Computed values

CoPS (cobalt phosphosulfide) (Pbca), at a temperature of 300 K
functional: DFT-r2SCAN
lattice thermal conductivity (a): 42 W/(m K)
lattice thermal conductivity (b): 41 W/(m K)
lattice thermal conductivity (c): 35 W/(m K)

scheelite-type sodium periodate, at a temperature of 300 K
functional: DFT-r2SCAN
frequency below which heat is carried (50%): 53 cm-1
frequency below which heat is carried (90%): 246 cm-1

KInSe2O6 (Pnma), at a temperature of 300 K
functional: DFT-r2SCAN
median free path (heat carriers): 19 nm
median speed (heat carriers): 2.2 km/s
median lifetime (heat carriers): 8.1 ps

PbZrF6 (Cmme)
functional: DFT-r2SCAN
formation energy: -3.53 eV/atom

melilite-type CoBa2Si2O7
functional: r2SCAN+U
remark: without LO-TO splitting
highest zone-center phonon: 986 cm-1

Mg3Te2Se (Cc)
functional: r2SCAN+rVV10
vibrational free energy (50 K): 31 meV/atom
vibrational free energy (100 K): 25 meV/atom
vibrational free energy (200 K): 4 meV/atom
vibrational free energy (298 K): -28 meV/atom
vibrational free energy (600 K): -170 meV/atom
vibrational free energy (1000 K): -416 meV/atom

Sc2KF7 (Cmmm), conduction electrons
functional: HSE06 + spin-orbit coupling
Seebeck coefficient at 600 K (doping 1e+18 per cm³): -727 μV/K
Seebeck coefficient at 600 K (doping 1e+19 per cm³): -529 μV/K
Seebeck coefficient at 600 K (doping 1e+20 per cm³): -332 μV/K
Seebeck coefficient at 600 K (doping 1e+21 per cm³): -152 μV/K

Ti3SeCl7 (P3), at a temperature of 600 K
functional: r2SCAN+U+rVV10
lattice thermal conductivity: 1.5 W/(m K)
isotopically pure lattice thermal conductivity: 1.5 W/(m K)
lattice thermal conductivity in 100 nm grains: 1.3 W/(m K)
lattice thermal diffusivity: 0.89 mm²/s
isochoric heat capacity: 1.71 MJ/(m³ K)
heat capacity weighted anharmonic linewidth percent of frequency: 4.2

CoAsS (cobalt arsenic sulfide) (Pmn21), holes
functional: r2SCAN + spin-orbit coupling
remark: The undoped crystal's own electrons and holes change the coefficient by 10 μV/K or more up to 10¹⁹ per cm³ at 300 K, up to 10²⁰ at 600 K and up to 10²⁰ at 900 K, and the second set's often at heavier doping and lower temperature too. Those values hang on the gap, and on giving electrons and holes the same relaxation time. r2SCAN usually makes a gap too narrow. HSE06 gives these bands a gap of 0.78 eV
Seebeck coefficient at 900 K (doping 1e+18 per cm³): 16 μV/K
Seebeck coefficient at 900 K (doping 1e+19 per cm³): 26 μV/K
Seebeck coefficient at 900 K (doping 1e+20 per cm³): 97 μV/K
Seebeck coefficient at 900 K (doping 1e+21 per cm³): 66 μV/K

NaEr(SO4)2 (P21/m)
functional: DFT-r2SCAN
highest phonon frequency: 1315 cm-1
highest longitudinal phonon frequency at gamma: 1315 cm-1
mean phonon frequency: 485 cm-1
Debye temperature of the mean phonon frequency: 930 K
widest phonon gap: 301 cm-1
zero point energy: 90.2 meV/atom

In4Ba (I4/mmm)
functional: DFT-r2SCAN
plasma energy (a): 4.4 eV
plasma energy (c): 2.5 eV

In2BaAs2 (P2/m), holes
functional: HSE06 + spin-orbit coupling
Seebeck coefficient at 600 K (doping 1e+18 per cm³): 495 μV/K
Seebeck coefficient at 600 K (doping 1e+19 per cm³): 301 μV/K
Seebeck coefficient at 600 K (doping 1e+20 per cm³): 127 μV/K
Seebeck coefficient at 600 K (doping 1e+21 per cm³): 46 μV/K

ordered CuIn0.5Ga0.5S2 (I-42m)
functional: r2SCAN + spin-orbit coupling
remark: The undoped crystal's own electrons and holes change the coefficient by 10 μV/K or more up to 10¹⁸ per cm³ at 600 K and up to 10¹⁹ at 900 K, and the second set's often at heavier doping and lower temperature too. Those values, of which some even have their sign reversed, hang on the gap, and on giving electrons and holes the same relaxation time. r2SCAN usually makes a gap too narrow. HSE06 gives these bands a gap of 1.42 eV
undoped Seebeck coefficient (a, 300 K): -681 μV/K
undoped Seebeck coefficient (a, 600 K): -324 μV/K
undoped Seebeck coefficient (a, 900 K): -210 μV/K
undoped Seebeck coefficient (c, 300 K): -746 μV/K
undoped Seebeck coefficient (c, 600 K): -348 μV/K
undoped Seebeck coefficient (c, 900 K): -226 μV/K

Pt3Ta (Pmmn)
functional: PBEsol + spin-orbit coupling
plasma energy: 3.1 eV
root mean square Fermi speed: 0.33 ×10⁶ m/s
states of both spins at Fermi level: 0.52 per eV per atom
electron phonon coupling lambda: 0.37
transport electron phonon coupling: 0.36
phonon energy below which half of the transport coupling lies: 14 meV

Li (metallic lithium) (Fm-3m)
functional: DFT-r2SCAN
resistivity rise at 300 K: 0.38 % per K
resistivity at 77 K: 1.1 μΩ cm
resistivity of 8nm wire along best of three axes at 300 K: 19 μΩ cm
current weighted mean free path at 300 K: 12 nm
Drude lifetime at 300 K: 12 fs
electronic thermal conductivity by Wiedemann Franz at 300 K: 84 W/(m K)

MgP2 (Pna21), at 600 K
functional: DFT-r2SCAN
frequency below which heat is carried (50%): 55 cm-1
frequency below which heat is carried (90%): 128 cm-1